Q: What does DFT-PBEsol give for Ti2RuNiSb2 (110) in I-42d (d_slab = 10.6 Å)?
A: The VBM depth below vacuum is 4.3 eV.

Task: estimate the DFT-r2SCAN result for ordered Ba0.5Ca1.5Ge (110) in Pmc21 (d_slab = 8.6 Å).
Answer: VBM depth below vacuum 2.4 eV

Task: estimate the HISS result for tungsten dinitride (10-11) in P6422 (d_slab = 11.9 Å).
Answer: VBM depth below vacuum 5.4 eV

Task: estimate the SCAN result for sodium perrhenate (001) in I41/a (d_slab = 8.7 Å).
Answer: VBM depth below vacuum 8.5 eV